Simulation summary

Task: estimate the r2SCAN+U result for MnV₂TeO₇ (space group P1̄).
Answer: net spin moment 0.64 μB/atom

Task: estimate the r²SCAN result for Fe2CoAl4 (space group I4/mmm).
Answer: compression modulus 130 GPa

Task: estimate the r²SCAN result for the Mg-Zr-Ag compound MgZr₂Ag (space group P4mm).
Answer: ΔE_f -0.10 eV per atom

Q: What does r²SCAN give for the lanthanum nickel silicide LaNiSi (space group I4₁md)?
A: The G is 34 GPa and the modulus of elasticity in tension is 92 GPa.